When monoclinic Ag4K4Rb4AsP3 (Cm) is calculated with DFT-HSE06, the average distance between P and its 2 nearest neighbours is 2.452 Å and the average distance between As and its 2 nearest neighbours is 2.544 Å.